* Co2PtCu5 [Cmmm]: PBEsol+DMFT largest lasting moment of a d shell in the paramagnet 1.622 μB, largest instantaneous moment of a d shell 1.834 μB
* Cs2PbSbH [P21/m, monoclinic], (010) facet, 13.9 Å thin film: HSE06 (remark: doubtful: the run may have ended in a false, metastable or unconverged electronic or spin state) calculated band gap 1.04 eV
* LaTiSb2 [P4/nmm, tetragonal]: r²SCAN+SOC formation energy -0.93 eV per atom
* PbTe, thin (11-20)-oriented layer, thickness ≈ 11 Å: PBEsol work function 4.33 eV
* CsCo2S2 [I4/mmm, tetragonal], (101) facet, 10.7 Å thin film: PBEsol+DMFT largest lasting moment of a d shell in the paramagnet 1.535 μB, largest instantaneous moment of a d shell 1.839 μB, mass enhancement of the quasiparticles 3.449
* Ag7Al [I4/mmm, tetragonal], (100) facet, 4.0 Å thin film: PET-OMat-S (machine-learned potential) surface energy 0.85 J/m²
* Ca5Ag4Zn [P4/mmm], (110) surface, 10.3 Å film: SOGGA (remark: doubtful: it includes the strain energy of another functional's geometry) surface energy 0.72 J/m²
* Pd4BiAs3 [Imm2, orthorhombic], (010) facet, 18.0 Å thin film: HSE12s work function 5.15 eV
* Rb2CdSbH [P21/m], (010) surface, 9.4 Å film: r2SCAN electron affinity 1.58 eV
* V2IrRh5 [Amm2, orthorhombic]: r2SCAN bulk modulus 290 GPa
* Sc5Ir4Pd [P4/mmm], (110) surface, 8.9 Å film: r2SCAN (remark: doubtful) density of states within about 0.2 eV of the Fermi level 0.586 states/eV per atom
* CuSiO3 [Pmma, orthorhombic]: sX-LDA (remark: not the ground state) calculated gap between filled and empty levels 5.356 eV, largest spin moment on one atom 0.828 μB
* IrIn5 [Pmma], neutral In vacancy (site 1 of 4), 24-atom cell: MVS density of states within about 0.4 eV of the Fermi level 0.407 states/eV per atom
* Ge [P-3m1, trigonal], substitutional Mo (Mo_{Ge}), 1 in every 36 substituted: r2SCAN lattice constant a 4.006 Å, lattice constant c 6.610 Å, mean distance from the doped site to its 4 nearest neighbours 2.494 Å, change in volume per atom 0.760 %
* In2Si2O7 [Fd-3m, cubic], Nb incorporated on the Si sublattice (Nb_{Si}), 1 in every 8 substituted: r2SCAN lattice constant a 9.571 Å, mean distance from the doped site to its 6 nearest neighbours 1.975 Å, change in volume per atom 4.448 %
* Ti3PN [Cmcm, orthorhombic], (110) facet, 12.1 Å thin film: LDA (remark: doubtful: it includes the strain energy of another functional's geometry) surface energy 2.77 J/m²
* YCuMnTe3 [Cmcm, orthorhombic], Ga incorporated on the Mn sublattice (Ga_{Mn}), 1 in every 6 substituted: PBEsol+DMFT largest lasting moment of a d shell in the paramagnet 4.192 μB, largest instantaneous moment of a d shell 4.253 μB
* U2Co2Sn [P4/mbm, tetragonal], (100) facet, 7.2 Å thin film: optPBE-vdW surface energy 1.69 J/m²
* HgAsP [P3m1]: PBEsol lattice constant a 3.414 Å, lattice constant c 6.856 Å, density 7.356 g/cm³, mean distance to the nearest neighbour 2.681 Å, shortest distance between two atoms 2.372 Å
* HfNi7As2 [I4/mmm, tetragonal], neutral Ni-site vacancy (V_{Ni}) (4-fold site), relative to the pure elements, supercell of 50 atoms: PBEsol formation energy 0.06 eV
* Sr3InO [Pm-3m, cubic]: r2SCAN Poisson's ratio (Hill average) 0.296, longitudinal speed of sound in a polycrystal 3.885 km/s, transverse speed of sound in a polycrystal 2.092 km/s, elastic Debye temperature 228.4 K
* RuO2 [Pa-3, cubic], Pd incorporated on the Ru sublattice (Pd_{Ru}), 1 in every 8 substituted: r2SCAN substitution energy 1.80 eV
* thortveitite-type Sc2Ge2O7, Te incorporated on the Ge sublattice (Te_{Ge}), 1 in every 6 substituted: HSE06 calculated widest gap near the Fermi level 4.641 eV, calculated gap between filled and empty levels 4.641 eV
* Y2CuAl3 [P63/mmc, hexagonal], (10-10) facet, 14.3 Å thin film: HSE06 work function 3.15 eV